Calculated properties

the gas-phase protolysis SnH3(CH3) + H2 → SnH4 + CH4 / transition-state theory with Eckart tunneling on PBE0-D3(BJ)//ωB97X-D3(BJ) (remark: the same calculation in ωB97M-V missed its lab check on rates) / log10 of the rate constant in cm³ molecule⁻¹ s⁻¹ (100 °C, high-pressure limit) -47.1 / log10 of the rate constant in cm³ molecule⁻¹ s⁻¹ (200 °C, high-pressure limit) -40.8 / log10 of the rate constant in cm³ molecule⁻¹ s⁻¹ (300 °C, high-pressure limit) -36.0 / log10 of the rate constant in cm³ molecule⁻¹ s⁻¹ (400 °C, high-pressure limit) -32.4
Mg-substituted polar orthorhombic ZrO2 with Mg on 3.12% of cation sites, having compensating vacancies on 1.56% and uncompensated vacancies on 3.12% of its O sites, stress-free, one quasi-random Zr31MgO61 cell / r2SCAN+rVV10 (remark: not checked against measurements) / lattice constant a 5.241 Å / lattice constant b 5.058 Å / lattice constant c 5.083 Å